Relaxed structures from a DFT study of Sn on Al's site in Al4Sb3As (P-43m)

They can include metastable forms and reference structures, such as a clean host or a free molecule. Learned potentials proposed many of the starting structures, and made any amorphous part.

A periodic cell (Al23As6Sb18Sn, net moment 1 μB), relaxed in DD-RSH-CAM with forces of up to 0.15 eV/Å left:
48
Lattice="-6.0351 -6.0351 6.0351 -6.0351 6.0351 6.0351 -6.0351 0 -12.0703" pbc="T T T"
Al -7.5 1.455 -7.477
Sb -8.93 -2.891 -6.091
As -12.063 0.007 -6.029
As -6.013 0.046 -6.045
Sb -9.059 3.026 -6.025
Sn -10.663 -4.566 -4.616
Al -7.421 -1.39 -4.558
Al -10.614 1.453 -4.577
Al -4.578 1.479 -4.599
Sb -3.049 -0.008 -3.052
Sb -6.031 -3.011 -3.005
Sb -15.096 0.007 -2.999
Sb -9.043 0.012 -3.014
Sb -12.068 3.025 -3.026
Sb -12.121 -2.88 -2.884
Al -7.48 1.459 -1.45
Al -4.582 -1.452 -1.449
Al -10.576 -1.389 -1.38
Al -13.496 1.448 -1.449
Al -10.629 4.587 -1.439
Sb -9.023 -3.004 0.018
As -12.059 0.039 0.039
As -6.027 -0.001 -0.013
Sb -9.059 3.014 -0.004
Al -13.5 -1.449 1.447
Al -4.577 1.435 1.418
Al -7.493 4.571 1.45
Al -7.463 -1.437 1.465
Al -10.608 1.47 1.482
Sb -12.06 -3.013 3.023
Sb -6.031 -3.018 3.034
Sb -9.045 -0.001 3.027
Sb -3.006 0.005 2.996
Sb -6.043 2.969 2.975
Sb -15.001 -0.034 3.104
Al -7.526 -4.609 4.537
Al -4.596 4.517 4.525
Al -10.604 -1.454 4.596
Al -4.581 -1.423 4.573
Al -7.481 1.446 4.59
Al -13.475 1.468 4.632
As -6.197 5.842 5.861
Sb -9.03 -3.021 6.035
Sb -9.095 2.972 6.029
As -12.059 -0.025 6.064
Al -7.491 -1.423 7.487
Al -10.638 1.43 7.505
Al -7.54 4.521 7.466
